DFT results

| Crystal | Symmetry | Case | Theory | Remark | Result |
|---|---|---|---|---|---|
| KRuPb2O6 | P21/c | (010) surface, 9.4 Å film | r2SCAN | doubtful | spin polarisation near the Fermi level 49.73 % |
| Cu$_5$U | F$\bar{4}$3m | neutral $\mathrm{Cu_{U}}$, calculated in a cell of 24 atoms | PBEsol | - | spin polarisation near the Fermi level 56.73 % |
| Fe$_2$CuS$_3$ | Pnma | neutral $\mathrm{H_{i}}$, calculated in a cell of 24 atoms | HSE06 | - | spin polarisation near the Fermi level 48.40 %; net spin magnetization integrated over the cell 9.061 μ_B; max. atomic spin moment m$_s$ 2.013 μ_B |
| CaZrMn4Si4 | P4/mmm | Al substituting for Si (site 2 of 2), 1 in 16 | r2SCAN | doubtful: the average over energy may be far from the value at the Fermi level itself, and can even change the other way | spin polarisation near the Fermi level -32.36 % |
| GaCo$_3$Ge$_2$ | P6/mmm | neutral $\mathrm{O_{i}}$, calculated in a cell of 36 atoms | LDA | doubtful | spin polarisation near the Fermi level -11.04 %; net spin magnetization integrated over the cell 1.626 μ_B |
| Heusler NbCo2Al | Fm-3m | - | HSE06 | doubtful: the average over energy may be far from the value at the Fermi level itself, and can even change the other way | spin polarisation near the Fermi level 17.51 % |
| CuAg$_2$Co$_2$ | R3m | (11$\bar{2}$0)-oriented surface, film thickness 8.0 Å | vdW-DF-C09 | doubtful | spin polarisation near the Fermi level -64.79 % |
| Mn | I$\bar{4}$3m | substitutional vanadium dopant (site 1 of 4), site fraction 1/29 | PBEsol | - | spin polarisation near the Fermi level 1.15 % |
| AuCr$_4$GeC$_2$ | P$\bar{6}$m2 | $\mathrm{Sb_{Cr}}$ (site 2 of 2), site fraction 1/16 | HSEsol | - | spin polarisation near the Fermi level 4.92 %; max. atomic spin moment m$_s$ 2.940 μ_B |
| CrAgTe$_2$ | R$\bar{3}$m | (11$\bar{2}$0)-oriented surface, film thickness 7.9 Å | LDA | - | spin polarisation near the Fermi level 72.60 %; max. atomic spin moment m$_s$ 3.730 μ_B |
| Al$_5$NiFe$_4$ | P4/mmm | (110)-oriented surface, film thickness 6.1 Å | BEEF-vdW | doubtful | spin polarisation near the Fermi level -55.59 % |
| TaNbCo5Ni | P4/mmm | neutral Nb-on-Co antisite (next to 6 Co, 2 Nb, 2 Ni and 2 Ta), 32-atom cell | r2SCAN+rVV10 | - | spin polarisation near the Fermi level -27.58 %; max. atomic spin moment m$_s$ 1.125 μ_B |
| TbB$_{12}$ | Fm$\bar{3}$m | (001)-oriented surface, film thickness 7.4 Å | PBEsol | doubtful: differences from other cells or methods may come from unequal k-meshes, smearings or other settings | spin polarisation near the Fermi level -52.92 % |
| Co$_5$Rh$_2$Ru$_3$ | P3m1 | $\mathrm{Au_{Co}}$ (site 3 of 5), with 20% gold | r2SCAN | - | spin polarisation near the Fermi level -6.49 %; max. atomic spin moment m$_s$ 2.069 μ_B |
| Al$_4$CoGd$_2$Ge$_2$ | I4/mmm | (001)-oriented surface, film thickness 9.7 Å | PBEsol | doubtful | spin polarisation near the Fermi level -6.39 % |
| MnFe2Ni3 | Amm2 | (010) surface, 5.2 Å film | r2SCAN | doubtful | spin polarisation near the Fermi level -75.28 % |
| TlEr | Pm$\bar{3}$m | (110)-oriented surface, film thickness 10.6 Å | PBEsol | - | spin polarisation near the Fermi level -86.89 %; max. atomic spin moment m$_s$ 2.425 μ_B |
| SrCuO2 | - | (100) film, about 9 Å thick, with Zn for the outermost Cu | r2SCAN | doubtful | spin polarisation near the Fermi level -38.65 % |
| Co$_2$N | Pnnm | (100)-oriented surface, film thickness 4.2 Å | PBEsol | - | spin polarisation near the Fermi level -61.92 %; max. atomic spin moment m$_s$ 0.565 μ_B |
| TiIrCoAl | F-43m | Fe substituting for Ir, 1 in 8 | BEEF-vdW | doubtful: the average over energy may be far from the value at the Fermi level itself, and can even change the other way | spin polarisation near the Fermi level 66.09 % |
| Ta2WVS8 | Pmm2 | - | SOGGA | doubtful | spin polarisation near the Fermi level -5.80 % |
| In$_4$Eu | - | slab cut parallel to the (110) plane, thickness ≈ 9 Å, Sn substituted for the outermost In | PBEsol | - | spin polarisation near the Fermi level 47.85 %; max. atomic spin moment m$_s$ 6.922 μ_B |
| MnB4 | - | (010) film, about 11 Å thick, with Ga for the outermost B | HISS | - | spin polarisation near the Fermi level -32.48 %; max. atomic spin moment m$_s$ 1.264 μ_B |
| NiAs-type TiSe | P6$_3$/mmc | $\mathrm{Cr_{Ti}}$, site fraction 1/18 | r2SCAN | - | spin polarisation near the Fermi level 2.69 %; max. atomic spin moment m$_s$ 3.789 μ_B |
| NiPt$_3$ | Pmmm | (110)-oriented surface, film thickness 4.4 Å | r2SCAN | doubtful | spin polarisation near the Fermi level -28.91 % |
| DyS | - | (110) film, about 8 Å thick, with Y for the outermost Dy | PBEsol | - | spin polarisation near the Fermi level -80.02 %; max. atomic spin moment m$_s$ 4.567 μ_B |
| Co$_4$TaZr | F$\bar{4}$3m | - | r2SCAN | - | spin polarisation near the Fermi level 3.64 %; max. atomic spin moment m$_s$ 1.388 μ_B |
| GaCu$_2$Mn | Fm$\bar{3}$m | (110)-oriented surface, film thickness 8.3 Å | r2SCAN | doubtful | spin polarisation near the Fermi level -19.84 % |
| TiMg$_7$H$_{16}$ | Fm$\bar{3}$m | neutral $\mathrm{V_{Mg}}$ (site 2 of 2), calculated in a cell of 24 atoms | rMS-RPBEl | doubtful | spin polarisation near the Fermi level 50.48 % |
| Ga$_8$CuZn$_7$Eu$_4$ | I$\bar{4}$2m | - | HSE06 | not the ground state | spin polarisation near the Fermi level 5.79 %; max. atomic spin moment m$_s$ 6.927 μ_B |
| GaNiPdMn | I$\bar{4}$m2 | (100)-oriented surface, film thickness 3.8 Å | r2SCAN+rVV10 | doubtful | spin polarisation near the Fermi level 9.14 % |
| Ga$_3$FeMg$_2$ | P6$_3$/mmc | (10$\bar{1}$0)-oriented surface, film thickness 4.5 Å | LDA | doubtful | spin polarisation near the Fermi level -22.71 % |